Computed values

Task: estimate the r²SCAN result for AgS₂O₇ (P-1, #2).
Answer: rms displacement at 298 K (Ag, a) 0.120 Å, rms displacement at 298 K (Ag, b) 0.125 Å, rms displacement at 298 K (Ag, c) 0.113 Å, rms displacement at 298 K (S, a) 0.126 Å, rms displacement at 298 K (S, b) 0.125 Å and rms displacement at 298 K (S, c) 0.122 Å

Q: What does r²SCAN give for the 197Au Mössbauer spectrum of Y3Au2Ga (P4/mmm)?
A: The quadrupole splitting (Au) is 0.18 mm/s, the field gradient Vzz (Au) is 1.71 ×10²¹ V/m² and the field gradient's asymmetry (Au) is 0.00.